Simulation summary

We ran r²SCAN on an O atom (bonded to 2 In and 1 Ga; 2.50 Å from the defect) at interstitial H (charge -1; as H on metal; nearest metals Ga at 1.7 Å, In at 2.0 Å, In at 2.4 Å, In at 3.2 Å and Ga at 3.4 Å) in a-InGaZnO4 at a low density of 4.75 g/cm³ (remark: not checked against measurements; a learned potential made the glass; usually not the lowest form at this charge; without the cell's charged background, about 0.2 eV higher per unit of positive charge; with the core hole its sign may differ) and found that its O 1s XPS binding energy shift (initial-state approximation) referenced to the mean of all O sites in the defect-free film is -0.30 eV and its initial-state chemical shift of the O 1s XPS binding energy from the same atom's defect-free value is -0.46 eV.

When Te(SiMe3)2 adsorbed on hydroxylated α-Al2O3(0001), with 15.3 bridging OH per nm² (non-dissociative adsorption, θ = 0.73 nm⁻²) is calculated with r2SCAN+rVV10, the substrate deformation energy E_def,sub is 0.02 eV, the adsorbate strain energy (distortion/interaction analysis) is 0.12 eV, the interaction energy (E_int) of the distorted fragments, adsorbate and surface is -1.03 eV and the ΔEc,nl on adsorption (nonlocal dispersion term) is -0.57 eV.

When CH3CO* → CH3C* + O* on Ru(0001) is calculated with optB88-vdW//rev-vdW-DF2 (remark: the same calculation in rev-vdW-DF2 missed its lab check), the forward activation barrier from the adsorbed reactant is 0.85 eV.

When GaLi2Pt [F-43m, No. 216] ((110)-oriented single crystal, current direction [1-10], completely diffuse boundary scattering at the surfaces) is calculated with r2SCAN + a Boltzmann size-effect model (remark: not checked against measurements; its bulk resistivity comes from a calculation that missed its lab check), the resistivity of a 5 nm wide square wire at 295 K is 24.6 μΩ-cm, the resistivity of a 10 nm wide square wire at 295 K is 16.5 μΩ-cm and the resistivity of a 20 nm wide square wire at 295 K is 12.4 μΩ-cm.